DFT results

## P42/nmc tetragonal ZrO$_2$:(Y,H), Y on 6.25% of cation sites, H on 3.12% of anion sites, fully relaxed Zr$_{30}$Y$_2$O$_{62}$H$_2$ supercell, one special quasi-random structure
r²SCAN+rVV10 results
effective coordination of H atoms: 2.8
average length of bonds to H: 2.147 angstrom